At the PBEsol level, cubic BTO ((001) in-plane biaxial strain of -0.8%) shows an energy difference ΔE with respect to the unstrained lattice of 2.027 meV atom⁻¹ and a half-trace of the in-plane stress tensor (compression negative) of -2.950 GPa.

According to PBE+D3(BJ), ordered InSe0.5S0.5 (space group Pm) (ε_biax = +2.4% in the (001) plane, all other strains zero) has an energy difference ΔE with respect to the unstrained lattice of 8.528 meV atom⁻¹ and a half-trace of the in-plane stress tensor (compression negative) of 1.978 GPa.

At the CHGNet 0.3.0 (machine-learned potential) level, ordered Cd0.25Zn0.25Hg0.5Te (space group P-42m) (uniaxial strain ∥ [001]: +1%) shows an energy difference ΔE with respect to the unstrained lattice of 0.028 meV atom⁻¹ and a uniaxial stress σ (positive in tension) of 0.038 GPa.

At the PBE level, manganese(II) telluride (space group Fm-3m) ((111) in-plane biaxial strain of +0.5%) (remark: not the ground state; doubtful: it includes the strain energy of another functional's geometry) shows an energy difference ΔE with respect to the unstrained lattice of -2.418 meV atom⁻¹.